[transition-state theory on optB88-vdW//r2SCAN+rVV10 (no better than guessing on published processes)] bare Cu(111) versus amorphous HfO2 with 6.7 OH per nm², initial uptake of dichlorobis(cyclopentadienyl)hafnium after the inhibitor bis(dimethylamino)dimethylsilane (100 Pa; a full layer wherever it stays), precursor at 10 Pa (remark: r2SCAN+rVV10 missed its lab check on sticking probabilities; first steps on ideal surfaces, not a film's selectivity; one patch of a glass that a learned potential made; the limits are for a further step that takes 1 s or no time; this approach missed its lab check on selectivity; uptake on Cu(111) may be too high; uptake on HfO2 is rough): lower limit of log10 r_uptake(Cu(111)) − log10 r_uptake(HfO2) at 150 °C = 5.6, lower limit of log10 r_uptake(Cu(111)) − log10 r_uptake(HfO2) at 250 °C = 1.8, lower limit of log10 r_uptake(Cu(111)) − log10 r_uptake(HfO2) at 350 °C = 1.0, upper limit of log10(R_Cu(111)/R_HfO2) for uptake at 150 °C = 12.9, upper limit of log10(R_Cu(111)/R_HfO2) for uptake at 250 °C = 9.9, upper limit of log10(R_Cu(111)/R_HfO2) for uptake at 350 °C = 8.0